Within r2SCAN, Ca4Al3Ge (Pmm2) is found to have an occupation n_3p per Al atom of 2.9, a barycentre of the filled part of the Al 3p band referenced to the Fermi energy of -1.62 eV, an occupation n_4s per Ge atom of 1.5, a barycentre of the filled part of the Ge 4s band referenced to the Fermi energy of -8.28 eV, an occupation n_4p per Ge atom of 3.8 and a barycentre of the filled part of the Ge 4p band referenced to the Fermi energy of -2.06 eV. Within r2SCAN, La$_3$NiRh$_6$Pt$_2$ (R$\bar{3}$m, rhombohedral) is found to have an occupation n_5d per La atom of 2.2, a barycentre of the filled part of the La 5d band referenced to the Fermi energy of -2.58 eV, an occupation n_4f per La atom of 0.2, a barycentre of the filled part of the La 4f band referenced to the Fermi energy of -1.75 eV, an occupation n_3d per Ni atom of 8.8 and a barycentre of the filled part of the Ni 3d band referenced to the Fermi energy of -1.50 eV.